Simulation summary

Task: estimate the LAK on r2SCAN geometries result for a Zn atom (neighbours O at 1.98, 1.98, 2.01 and 2.09 Å; nearest metal Zn at 2.80 Å; 4.44 Å from the defect) at interstitial H (charge 0; as H on metal; nearest metals Zn at 1.7 Å, In at 2.2 Å, Zn at 2.5 Å, Ga at 2.8 Å and In at 3.1 Å) in a-InGaZnO<sub>4</sub> at a low density of 5.24 g/cm³ (remark: a learned potential made the glass; the structure isn't a minimum in HSE06; this form is never the stable one in HSE06).
Answer: s-like net spin within the atom's PAW radius -0.001 electrons, on-site p spin magnetisation within the PAW radius 0.003 electrons and d contribution to the atomic spin moment inside the PAW sphere 0.008 electrons